Compound & Space group & Theory & Effective mass of electrons [m0] \\
\hline
trigonal yttrium aluminum nitride YAlN2 & P3m1, No. 156 & r²SCAN & 0.26 \\